Simulation summary

Q: What does DFT (r2SCAN) give for rhombohedral Mg2Hg2ZnSe5 (R3m, #160)?
A: The mean electron effective mass is 0.07 m_e.

Q: What does DFT (r2SCAN) give for orthorhombic Al2B4N3As3 (Amm2, #38)?
A: The mean electron effective mass is 0.43 m_e.

Q: What does DFT (PBEsol) give for trigonal MgCd3SSe3 (P3m1, #156)?
A: The mean electron effective mass is 0.11 m_e.

Task: estimate the optPBE-vdW result for trigonal BaHfTa2O8 (P-3m1, #164).
Answer: mean electron effective mass 1.02 m_e

Q: What does hybrid DFT (HSE06) give for monoclinic CuGeF4 (C2/c, #15) (in the MnGeF4 lattice) (remark: doubtful)?
A: The mean electron effective mass is 3.04 m_e.

Task: estimate the DFT (PBEsol) result for tetragonal Cs2MnF4 (cesium tetrafluoromanganate(II)) (I4/mmm, #139) (remark: not the ground state; doubtful).
Answer: mean electron effective mass 2.67 m_e

Q: What does DFT (LDA) give for monoclinic Si2HCl5 (P21/c, #14)?
A: The mean electron effective mass is 2.34 m_e.

Q: What does DFT (PBEsol) give for monoclinic Na6AsPS8 (Pm, #6) (uniaxial strain ∥ [001]: +2%, transverse dimensions constant) (remark: doubtful)?
A: The mean electron effective mass is 1.81 m_e.